We ran LAK on r2SCAN geometries on an O atom (bonded to 2 Ga and 1 Zn; 3.28 Å from the defect) at interstitial H (charge -1; as a hydroxyl; nearest metals Ga at 2.4 Å, Ga at 2.6 Å, Ga at 2.9 Å, Zn at 3.0 Å and Ga at 3.1 Å) in gallium zinc oxide (amorphous, 2 Ga per 1 Zn) (remark: such values missed their lab check; a learned potential made the glass; metals trap two of the electrons) and found that its NQCC C_Q for ¹⁷O is 5.49 MHz.
We ran LAK on r2SCAN geometries on an O atom (bonded to 1 In and 2 Ga; 2.52 Å from the defect) at an O vacancy holding one H (charge +1; as H on metal; the missing O was bonded to 3 Ga; nearest metals Ga at 1.7 Å, Ga at 2.0 Å, Ga at 2.3 Å, Ga at 3.3 Å and In at 3.5 Å) in indium gallium oxide (amorphous, 1 In per 1 Ga) (remark: such values missed their lab check; a learned potential made the glass) and found that its NQCC C_Q for ¹⁷O is 5.48 MHz.
When an O atom (bonded to 3 Ga at 1.84 to 1.94 Å) (the highest in coupling of 3 such) in amorphous form of Ga<sub>2</sub>O<sub>3</sub> (melt-quench model no. 7, without defects) is calculated with DFT-r2SCAN (remark: such values missed their lab check; a learned potential made the glass), the NQCC C_Q for ¹⁷O is 6.92 MHz and the EFG tensor asymmetry is 0.23.
We ran HSE06 on r2SCAN geometries on an O atom (bonded to 1 In and 2 Ga; 2.21 Å from the defect) (the higher in coupling of 2 such) at an O vacancy (charge +2; the missing O was bonded to 3 Ga; nearest metals Ga at 1.8 Å, Ga at 1.9 Å, Ga at 3.3 Å, Ga at 3.5 Å and Ga at 3.6 Å) in indium gallium oxide (amorphous, 1 In per 5 Ga) (remark: such values missed their lab check; a learned potential made the glass; includes a lasting rearrangement of the glass) and found that its NQCC C_Q for ¹⁷O is 5.82 MHz.